Simulation summary

r2SCAN+rVV10 predicts that H2 adsorbed on amorphous SiO2 with 4.1 OH per nm², carrying the product of O-H* + Ru(acac)2(CO)2 → O-Ru(acac)(CO)2* + Hacac (cell footprint 1.45 nm²) (remark: one patch of a glass that a learned potential made; the precursor's own reaction is doubtful; the slab has a lower form) has a shortest distance from the molecule's H to the surface's Ru of 1.75 Å, an elongation of the molecule's most stretched H-H bond on adsorption of 13 % and a net Bader charge of the adsorbed molecule of 0.05 e.
r2SCAN+rVV10 predicts that H2O adsorbed on a full inhibitor layer of trimethylamine (bound by NMe3 → C3H8N* + ½ H2; 3.2 per nm²) on bare Ru(0001) (1.57 nm² cell) (remark: includes a rearrangement of the surface) has a shortest distance from the molecule's H to the surface's Ru of 2.63 Å and a net Bader charge of the adsorbed molecule of -0.09 e.
r2SCAN+rVV10 predicts that H2 adsorbed on a full inhibitor layer of acetic acid (bound by AcOH + OH* → C2H3O2* + H2O; 3.8 per nm²) on Ru(0001) surface covered by disordered RuO2 with 3.8 OH/nm² (Ru native-oxide model) (cell footprint 1.57 nm²) (remark: one patch of a glass that a learned potential made) has a shortest distance from the molecule's H to the surface's Ru of 1.95 Å, an elongation of the molecule's most stretched H-H bond on adsorption of 7 % and a net Bader charge of the adsorbed molecule of 0.09 e.
r2SCAN+rVV10 gives H2 adsorbed on a-TiO2, 4.1 OH·nm⁻², with O-Ru(C5H5)* from ruthenocene (O-H* + RuCp2 → O-Ru(C5H5)* + CpH) (cell footprint 1.46 nm²) (remark: includes a rearrangement of the surface; one patch of a glass that a learned potential made) a shortest distance from the molecule's H to the surface's Ru of 1.72 Å, an elongation of the molecule's most stretched H-H bond on adsorption of 19 % and a net Bader charge of the adsorbed molecule of -0.04 e.
r2SCAN+rVV10 predicts that H2 adsorbed on a-Ta2O5, 4.7 OH·nm⁻², with O-Ru(C5H5)* from ruthenocene (O-H* + RuCp2 → O-Ru(C5H5)* + CpH) (cell footprint 1.27 nm²) (remark: a bond of the adsorbed molecule is much longer than in the gas; one patch of a glass that a learned potential made; the reference surface relaxed to a lower form; the slab has a lower form) has a shortest distance from the molecule's H to the surface's Ru of 1.70 Å, an elongation of the molecule's most stretched H-H bond on adsorption of 21 % and a net Bader charge of the adsorbed molecule of -0.08 e.